DFT results

r²SCAN gives Zr3CuS (space group Cmcm) a lightness in the CIE L*a*b* color space of 77, a CIELAB a* of 0.00, a CIELAB yellow-blue coordinate b* of 6 and a chroma (C*_ab) of 6.

r²SCAN predicts that rock-salt ThP has a lightness in the CIE L*a*b* color space of 51, a CIELAB a* of 1, a CIELAB yellow-blue coordinate b* of -12 and a chroma (C*_ab) of 12.

r²SCAN predicts that Pd7Cu4Ga (space group P-3m1) has a lightness in the CIE L*a*b* color space of 82, a CIELAB a* of 1, a CIELAB yellow-blue coordinate b* of 6 and a chroma (C*_ab) of 6.

r2SCAN+rVV10 gives La2SnSe (space group I41/amd) a lightness in the CIE L*a*b* color space of 66, a CIELAB a* of -2, a CIELAB yellow-blue coordinate b* of 2 and a chroma (C*_ab) of 3.

r²SCAN gives intermetallic LaPdPtZn (space group R3m) a lightness in the CIE L*a*b* color space of 74, a CIELAB a* of 12, a CIELAB yellow-blue coordinate b* of -3 and a chroma (C*_ab) of 13.

r²SCAN gives LaZn2As2 (lanthanum zinc arsenide) (space group P-3m1) a lightness in the CIE L*a*b* color space of 70, a CIELAB a* of 0.00, a CIELAB yellow-blue coordinate b* of -3 and a chroma (C*_ab) of 3.

r²SCAN predicts that intermetallic BaMgIn2Sn (space group Imm2) has a lightness in the CIE L*a*b* color space of 81, a CIELAB a* of -3, a CIELAB yellow-blue coordinate b* of 1 and a chroma (C*_ab) of 3.

r²SCAN gives EuSn (space group Cmcm) a lightness in the CIE L*a*b* color space of 70, a CIELAB a* of -1, a CIELAB yellow-blue coordinate b* of -4 and a chroma (C*_ab) of 4.

r²SCAN gives SrCu4Si2 (strontium copper silicide) (space group I4/mcm) a lightness in the CIE L*a*b* color space of 69, a CIELAB a* of 2, a CIELAB yellow-blue coordinate b* of -4 and a chroma (C*_ab) of 5.

r²SCAN gives AlNi7Sb2As2 (space group I4/mmm) a lightness in the CIE L*a*b* color space of 83, a CIELAB a* of 0.00, a CIELAB yellow-blue coordinate b* of 4 and a chroma (C*_ab) of 4.

r²SCAN predicts that In2Ti6CO (space group Fm-3m) has a lightness in the CIE L*a*b* color space of 78, a CIELAB a* of -1, a CIELAB yellow-blue coordinate b* of -2 and a chroma (C*_ab) of 2.

r²SCAN gives intermetallic Sc2Mg (space group Cmcm) a lightness in the CIE L*a*b* color space of 81, a CIELAB a* of 0.00, a CIELAB yellow-blue coordinate b* of 3 and a chroma (C*_ab) of 3.

r²SCAN predicts that intermetallic V2FePt2 (space group C2/m) has a lightness in the CIE L*a*b* color space of 80, a CIELAB a* of 1, a CIELAB yellow-blue coordinate b* of 0.00 and a chroma (C*_ab) of 1.

r²SCAN gives intermetallic Pd3Au3Ga2 (space group P-62m) a lightness in the CIE L*a*b* color space of 75, a CIELAB a* of 7, a CIELAB yellow-blue coordinate b* of -2 and a chroma (C*_ab) of 7.

r²SCAN gives intermetallic CaLaCuAg (space group F-43m) a lightness in the CIE L*a*b* color space of 73, a CIELAB a* of -15, a CIELAB yellow-blue coordinate b* of 4 and a chroma (C*_ab) of 15.

r²SCAN gives intermetallic La2Pd4Zn3Ga (space group P-4m2) a lightness in the CIE L*a*b* color space of 81, a CIELAB a* of -2, a CIELAB yellow-blue coordinate b* of 9 and a chroma (C*_ab) of 9.

r²SCAN predicts that CaAu3Ga (space group Pa-3) has a lightness in the CIE L*a*b* color space of 86, a CIELAB a* of -2, a CIELAB yellow-blue coordinate b* of 7 and a chroma (C*_ab) of 8.

r²SCAN gives La2MgPd3P4 (lanthanum magnesium palladium phosphide) (space group P-4m2) a lightness in the CIE L*a*b* color space of 71, a CIELAB a* of -1, a CIELAB yellow-blue coordinate b* of -1 and a chroma (C*_ab) of 2.

r²SCAN gives PdCuAg4 (space group C2/m) a lightness in the CIE L*a*b* color space of 83, a CIELAB a* of 1, a CIELAB yellow-blue coordinate b* of 8 and a chroma (C*_ab) of 9.

r²SCAN predicts that Mg2AgAl3 (space group R-3m) has a lightness in the CIE L*a*b* color space of 90, a CIELAB a* of -1, a CIELAB yellow-blue coordinate b* of -1 and a chroma (C*_ab) of 2.

r²SCAN predicts that Rb3Cd4F12 (rubidium cadmium fluoride) (space group Im-3m) has a lightness in the CIE L*a*b* color space of 6, a CIELAB a* of -2, a CIELAB yellow-blue coordinate b* of -14 and a chroma (C*_ab) of 14.

r²SCAN gives intermetallic Mg12AgIn3 (space group P4/mmm) a lightness in the CIE L*a*b* color space of 93, a CIELAB a* of 3, a CIELAB yellow-blue coordinate b* of 0.00 and a chroma (C*_ab) of 3.

r²SCAN gives Ti3Ge (space group Pmmn) a lightness in the CIE L*a*b* color space of 78, a CIELAB a* of -1, a CIELAB yellow-blue coordinate b* of 4 and a chroma (C*_ab) of 4.

r²SCAN predicts that intermetallic BaPb (space group Cmcm) has a lightness in the CIE L*a*b* color space of 74, a CIELAB a* of -2, a CIELAB yellow-blue coordinate b* of -5 and a chroma (C*_ab) of 6.

r²SCAN predicts that Ti2Ag3 (space group P4/nmm) has a lightness in the CIE L*a*b* color space of 78, a CIELAB a* of 1, a CIELAB yellow-blue coordinate b* of 8 and a chroma (C*_ab) of 8.

r²SCAN gives intermetallic BaRhIrGa2 (space group P4/nmm) a lightness in the CIE L*a*b* color space of 79, a CIELAB a* of -1, a CIELAB yellow-blue coordinate b* of -2 and a chroma (C*_ab) of 2.

r²SCAN predicts that intermetallic Sr4Pt9Al13 (space group P-6m2) has a lightness in the CIE L*a*b* color space of 84, a CIELAB a* of -1, a CIELAB yellow-blue coordinate b* of 6 and a chroma (C*_ab) of 6.

r²SCAN predicts that intermetallic TiNi2Cu (space group Pmmn) has a lightness in the CIE L*a*b* color space of 80, a CIELAB a* of 0.00, a CIELAB yellow-blue coordinate b* of 3 and a chroma (C*_ab) of 3.

r²SCAN gives ordered Hf0.5Ti1.5Al (space group P-3m1) a lightness in the CIE L*a*b* color space of 78, a CIELAB a* of 0.00, a CIELAB yellow-blue coordinate b* of 0.00 and a chroma (C*_ab) of 1.

r²SCAN gives CaRh6Ge4 (calcium rhodium germanide) (space group P-6m2) a lightness in the CIE L*a*b* color space of 78, a CIELAB a* of 3, a CIELAB yellow-blue coordinate b* of 3 and a chroma (C*_ab) of 4.

r²SCAN predicts that ZnNi2Se3 (space group P-3m1) has a lightness in the CIE L*a*b* color space of 79, a CIELAB a* of 0.00, a CIELAB yellow-blue coordinate b* of 2 and a chroma (C*_ab) of 2.

r²SCAN predicts that Ba2AuIn4Ge3 (barium gold indium germanide) (space group P-4m2) has a lightness in the CIE L*a*b* color space of 80, a CIELAB a* of -1, a CIELAB yellow-blue coordinate b* of 0.00 and a chroma (C*_ab) of 1.